Simulation summary

Formula, Symmetry, Case, expt., Functional, Remark, Result
Pb6OS5, C2/m, -, -, DFT-LDA, -, volume 23.5 Å³/atom
O4 Si1 Zr1, Pmc21, -, -, DFT (r2SCAN), -, computed smallest direct gap 5.327 eV
C1 N1 Nb1 V1, Pmm2, -, -, PET-OMat-S (machine-learned potential), -, formation energy -0.68 eV/atom
Ge3Si5C4, P3m1, -, -, PET-OMat-S (machine-learned potential), -, volume 14.3 Å³/atom
Mo1 S2 Se2 W1, P-6m2, "biaxial ε_∥ = +1.5%, (0001) plane", -, GFN1-xTB (tight binding), doubtful: it relaxed to a cell whose proportions differ from the given one's by over 8%; without LO-TO splitting, highest zone-center phonon 390 cm-1
C2 Si1 Ti1, P63mc, -, -, DFT (PBEsol), doubtful, hole mass (harmonic mean over directions) 1.563 m_e
Na1 O3 Sb1, R-3, in the unit cell of NaBiO3, "unstrained Na1 O3 Sb1 (ilmenite, R-3): band gap 3.6 eV", HSE06@PBE, -, computed band gap 3.41 eV
I4 Mg1 Sr1, R-3m, -, -, DFT-LDA, doubtful: it includes the strain energy of another functional's geometry, formation energy -1.51 eV/atom